1. In2SbN (P-4m2, No. 115): DFT-PBE (remark: doubtful: it includes the strain energy of another functional's geometry) E_mix (ref. InSb and InN, both F-43m) 311.8 meV/atom